DFT (r2SCAN) run on amorphous InGaZnO4 of low density (5.53 g/cm³), O atom (bonded to 2 In and 2 Ga; 3.88 Å from the defect) at an O vacancy holding two H (charge +2; as one H on metal and a hydroxyl; the missing O was bonded to 2 In, 1 Ga and 1 Zn; nearest metals Ga at 1.7 Å, Zn at 2.0 Å, In at 2.6 Å, In at 2.9 Å and Ga at 3.1 Å) (remark: such values missed their lab check; a learned potential made the glass) finished: oxygen-17 quadrupolar coupling C_Q = -2.46 MHz, η (EFG) = 0.65
LAK on r²SCAN geometries run on amorphous Ga2O3, O atom (bonded to 3 Ga; 3.83 Å from the defect) at an O vacancy holding two H (charge +2; as one H on metal and a hydroxyl; the missing O was bonded to 4 Ga; nearest metals Ga at 1.8 Å, Ga at 2.1 Å, Ga at 2.2 Å, Ga at 2.4 Å and Ga at 3.3 Å) (remark: such values missed their lab check; a learned potential made the glass) finished: oxygen-17 quadrupolar coupling C_Q = 5.33 MHz
r²SCAN with semicore states run on amorphous In-Ga-Zn-O (In:Ga:Zn = 1:1:2), O atom (bonded to 2 In and 2 Zn at 1.88 to 2.41 Å), defect-free, melt-quenched sample 5 (remark: such values missed their lab check; a learned potential made the glass) finished: oxygen-17 quadrupolar coupling C_Q = -2.36 MHz
HSE06 on r²SCAN geometries run on amorphous In-Ga-Zn-O (In:Ga:Zn = 1:3:6), O atom (bonded to 1 Ga and 2 Zn; 2.50 Å from the defect) at an O vacancy holding one H (charge -1; as H on metal; the missing O was bonded to 1 In, 2 Ga and 1 Zn; nearest metals Ga at 1.7 Å, Ga at 1.7 Å, Zn at 1.9 Å, In at 2.6 Å and Ga at 3.2 Å) (remark: such values missed their lab check; a learned potential made the glass; metals trap two of the electrons, and in HSE06 such forms are almost never as stable as charge +1) finished: oxygen-17 quadrupolar coupling C_Q = 5.07 MHz
HSE06 on r²SCAN geometries run on In-Zn-O in the amorphous phase (In:Zn at. ratio 1:1), O atom (bonded to 3 In and 1 Zn; 3.66 Å from the defect) at interstitial H (charge -1; as a hydroxyl; nearest metals Zn at 2.0 Å, In at 2.4 Å, In at 2.7 Å, In at 2.7 Å and In at 3.0 Å) (remark: such values missed their lab check; a learned potential made the glass; metals trap two of the electrons, and in HSE06 such forms are almost never as stable as charge +1) finished: oxygen-17 quadrupolar coupling C_Q = 2.50 MHz
DFT (r2SCAN) run on amorphous In-Ga-Zn-O (In:Ga:Zn = 3:1:1), O atom (of a hydroxyl; neighbours Ga at 1.94 Å (which has 4 O), Zn at 2.06 Å (4 O); H at 0.972 Å; 0.97 Å from the defect) at interstitial H (charge +1; as a hydroxyl; nearest metals Ga at 2.4 Å, Zn at 2.7 Å, Zn at 2.8 Å, Zn at 2.9 Å and Ga at 3.0 Å) (remark: such values missed their lab check; a learned potential made the glass; the sign means little, as η is near 1) finished: oxygen-17 quadrupolar coupling C_Q = -6.15 MHz, η (EFG) = 0.88
HSE06 on r²SCAN geometries run on amorphous In-Ga-Zn-O (In:Ga:Zn = 2:1:1), O atom (bonded to 3 In; 3.22 Å from the defect) at an O vacancy (charge +2; the missing O was bonded to 2 In and 1 Zn; nearest metals In at 2.5 Å, In at 2.5 Å, Zn at 2.6 Å, Ga at 2.7 Å and Ga at 3.4 Å) (remark: such values missed their lab check; a learned potential made the glass) finished: oxygen-17 quadrupolar coupling C_Q = 5.90 MHz
HSE06 on r²SCAN geometries run on In-Ga-O in the amorphous phase (In:Ga at. ratio 1:1), O atom (bonded to 2 In and 1 Ga; to 3 In and 1 Ga without the defect; 2.76 Å from the defect) at an O vacancy (charge 0; the missing O was bonded to 2 In and 1 Ga; nearest metals In at 1.6 Å, In at 1.8 Å, Ga at 2.2 Å, Ga at 3.6 Å and Ga at 3.7 Å) (remark: such values missed their lab check; a learned potential made the glass) finished: oxygen-17 quadrupolar coupling C_Q = 5.08 MHz
LAK on r²SCAN geometries run on amorphous In-Ga-Zn-O (In:Ga:Zn = 1:2:1), O atom (bonded to 2 In, 1 Ga and 1 Zn; 2.76 Å from the defect) at interstitial H (charge -1; as H on metal; nearest metals Zn at 1.7 Å, Ga at 1.9 Å, Zn at 2.6 Å, Ga at 2.9 Å and In at 3.0 Å) (remark: such values missed their lab check; a learned potential made the glass; usually not the lowest form at this charge; includes a lasting rearrangement of the glass) finished: oxygen-17 quadrupolar coupling C_Q = -1.92 MHz
r²SCAN with semicore states run on amorphous In-Ga-Zn-O (In:Ga:Zn = 3:1:2), O atom (bonded to 2 Ga and 1 Zn at 1.84 to 2.02 Å), defect-free, melt-quenched sample 6 (remark: such values missed their lab check; a learned potential made the glass) finished: oxygen-17 quadrupolar coupling C_Q = -3.01 MHz
LAK on r²SCAN geometries run on amorphous In-Ga-Zn-O (In:Ga:Zn = 2:2:1), O atom (bonded to 1 In and 2 Ga at 1.82 to 2.12 Å), defect-free, melt-quenched sample 5 (remark: such values missed their lab check; a learned potential made the glass) finished: oxygen-17 quadrupolar coupling C_Q = 4.14 MHz
HSE06 on r²SCAN geometries run on amorphous In-Ga-Zn-O (In:Ga:Zn = 1:3:2), O atom (bonded to 1 Ga and 2 Zn; 2.52 Å from the defect) at interstitial H (charge -1; as H on metal; nearest metals Zn at 1.6 Å, Ga at 1.8 Å, Zn at 2.8 Å, Zn at 2.9 Å and Ga at 2.9 Å) (remark: such values missed their lab check; a learned potential made the glass; usually not the lowest form at this charge) finished: oxygen-17 quadrupolar coupling C_Q = 4.50 MHz
HSE06 on r²SCAN geometries run on In-Zn-O in the amorphous phase (In:Zn at. ratio 1:5), O atom (bonded to 1 In and 3 Zn; 2.88 Å from the defect) at interstitial H (charge +1; as a hydroxyl; nearest metals Zn at 2.5 Å, Zn at 2.5 Å, Zn at 2.5 Å, Zn at 2.6 Å and Zn at 2.7 Å) (remark: such values missed their lab check; a learned potential made the glass) finished: oxygen-17 quadrupolar coupling C_Q = 6.15 MHz